Task: estimate the HSE06 on r²SCAN geometries result for rhombohedral InGaZnO4 (R3m) with Zr substituting for 11.1% of the In (1.4×10²¹ dopants per cm³) (ordered uncharged dopants in a crystal with separate gallium and zinc layers, r2SCAN-optimized lattice of the undoped material, spin-orbit effects ignored) (remark: not checked against measurements).
Answer: mean energy of the lowest Zr d level in the conduction band (above the valence band edge) 5.71 eV, bottom of the lowest Zr d level in the conduction band (above the valence band edge) 5.43 eV, top of the lowest Zr d level in the conduction band (above the valence band edge) 5.89 eV, filling of the lowest Zr d level in the conduction band 0.0 % and share on Zr of the lowest Zr d level in the conduction band 55 %